First-principles data

r2SCAN run on PdNiGaAs (100) surface in Pmn2₁, 3.5 Å thin film finished: N(E) within ~0.2 eV of EF = 0.422 states/eV per atom
PBEsol run on PdNiInSb in Pmn2₁ finished: N(E) within ~0.2 eV of EF = 0.343 states/eV per atom
PBEsol run on NbMo in Cmmm finished: N(E) within ~0.2 eV of EF = 0.603 states/eV per atom, mean Fermi velocity ⟨vF⟩ = 7.928 10⁵ m/s
BLYP run on ZrPtSi2 in Pmn21 finished: N(E) within ~0.2 eV of EF = 0.277 states/eV per atom
PBE run on SnPb3C2Ge2 in P3m1 finished: N(E) within ~0.2 eV of EF = 0.249 states/eV per atom
r2SCAN+rVV10 run on CoPtGeSi in Pmn2₁ finished: N(E) within ~0.2 eV of EF = 0.180 states/eV per atom
PBEsol run on MnFe₂Ni (110) surface in Pmmm, 4.1 Å thin film finished: N(E) within ~0.2 eV of EF = 1.133 states/eV per atom, degree of spin polarisation around EF = -68.61 %, largest single-site spin moment (m_max) = 3.714 μB
revPBE run on α-Zr in P63/mmc, (0001) surface, 7.8 Å film finished: N(E) within ~0.2 eV of EF = 1.816 states/eV per atom
PBE run on TaWSi₄ (010) surface in Cmmm, 8.0 Å thin film finished: N(E) within ~0.2 eV of EF = 0.379 states/eV per atom
WC run on B2 ScAl in Pm-3m, (110) surface, 7.1 Å film finished: N(E) within ~0.2 eV of EF = 1.043 states/eV per atom
PBE run on PtPd₂Hg (010) surface in C2/m, 8.7 Å thin film finished: N(E) within ~0.2 eV of EF = 1.148 states/eV per atom
PBEsol run on rutile MoO₂ (001) surface in P4₂/mnm, 4.7 Å thin film (remark: doubtful: the cells may differ in a second way, such as a distortion that only some of them made, so their differences needn't come from the stated change) finished: N(E) within ~0.2 eV of EF = 0.335 states/eV per atom, largest single-site spin moment (m_max) = 0.000 μB
LDA run on PbGeCTe in P3m1, 2D slab, 1L nanosheet finished: N(E) within ~0.2 eV of EF = 0.213 states/eV per atom
PBEsol run on Hf4ZrN5 in Immm, (010) surface, 9.1 Å film finished: N(E) within ~0.2 eV of EF = 0.397 states/eV per atom
LDA run on LaPd₂Sb₂ (100) surface in P4/nmm, 6.9 Å thin film finished: N(E) within ~0.2 eV of EF = 0.507 states/eV per atom
PBE run on LaCu₂Si₂ (100) surface in I4/mmm, 4.1 Å thin film finished: N(E) within ~0.2 eV of EF = 0.399 states/eV per atom